PBE0 run on hafnium dioxide (HfO2) in Pca21, complex of a Mg-for-Hf substitution and a Zr-for-Hf substitution (Mg_Hf–Zr_Hf) (remark: the host may rearrange around Mg_Hf–Zr_Hf(+1); the host may rearrange around Mg_Hf(+1)) finished: binding energy (positive if they attract) (Mg_Hf(+1) + Zr_Hf(0) → Mg_Hf–Zr_Hf(+1)) = 0.48 eV